Calculated properties

| crystal | space group | case | functional | rough share of the projected density of states at the Fermi level (on Sc) [%] | rough share of the projected density of states at the Fermi level (on Al) [%] | rough share of the projected density of states at the Fermi level (on Pd) [%] |
|---|---|---|---|---|---|---|
| Al3Sc | Pm-3m | randomly distributed substitutional Pd on Al sites, Al-site fraction 4%, overall site fraction 2.9/100 | r2SCAN on PBEsol geometries | 68 | 26 | 6 |